First-principles data

1. Al$_3$Zn$_3$Zr$_2$ (Pmmm, orthorhombic), point defect Ti$_{Zr}$, 1 in 8: r²SCAN DOS near E$_F$ (about ±0.4 eV) 0.282 states/eV per atom
2. CHfSZr (P$\bar{3}$m1, trigonal), point defect Vac$_{C}^{0}$ (next to 6 Hf), 32-atom cell, from the pure elements: r²SCAN energy of formation 3.66 eV
3. Ge$_2$Mn (I4/mcm, tetragonal), (1 0 1) facet, 13.2 Å film: PBEsol+DMFT highest long-lived on-site d-electron moment in the paramagnetic (PM) phase 2.986 μB, max. d-shell μ$_{inst}$ 3.248 μB
4. CuIn$_2$Pd$_8$, (100) slab, about 13 Å thick (on the ordered crystal's own axes), with Ga for the outermost In: GGA-PBEsol electron work function 4.81 eV
5. MgO$_3$Zn$_2$ (P$\bar{3}$m1, trigonal), (10$\bar{1}$0) facet, 5.2 Å film: r²SCAN+D3(BJ) electron affinity χ 4.78 eV
6. Ga3B5N4As4 (Cm), neutral Ga-on-As antisite (site 3 of 4), 32-atom cell: GGA-PBEsol DOS near E$_F$ (about ±0.4 eV) 0.152 states/eV per atom
7. HfTe$_3$ (P2$_1$/m, monoclinic), point defect S$_{Te}$ (site 1 of 3), 1 in 24: r²SCAN+D3(BJ) ΔE$_{sub}$ -0.81 eV
8. MgY2Te4 (C2/m), (010) surface, 8.5 Å film: r²SCAN theoretical band gap 2.13 eV
9. Ta3V3Rh2 (R32), neutral Ta-on-Rh antisite, 32-atom cell, from the pure elements: GGA-PBEsol energy of formation 1.64 eV
10. BaCrS$_2$ (P4/nmm, tetragonal), (1 0 0) facet, 9.1 Å film: HISS ionization potential 3.86 eV
11. trirutile Bi$_2$MgO$_6$, (0 0 1) facet, 14.7 Å film: DFT-LDA (remark: doubtful: it includes the strain energy of another functional's geometry) surface energy γ 2.03 J m-2
12. FeGaMn$_2$ (F$\bar{4}$3m, cubic), (1 1 0) facet, 6.0 Å film: GGA-PBEsol (remark: doubtful) average nearest-neighbor distance 2.380 angstrom, film thickness t from the outermost nuclear positions 4.448 angstrom, min. internuclear distance 2.329 angstrom
13. AlGa$_2$Pt$_2$ (P$\bar{3}$m1, trigonal), (0001) facet, 10.3 Å film: MS-PBEl electron work function 4.30 eV
14. MgS$_4$ScTi (Imma, orthorhombic): HISS largest single-site spin moment (m$_{max}$) 0.896 μB
15. Au$_3$Sr (R$\bar{3}$m, rhombohedral), (11$\bar{2}$0) facet, 7.0 Å film: vdW-DF3-opt1 (remark: doubtful: it includes the strain energy of another functional's geometry) surface energy γ 0.89 J m-2
16. AtTl (Fm$\bar{3}$m, cubic): PBEsol+SOC ΔH$_f$ -0.31 eV per atom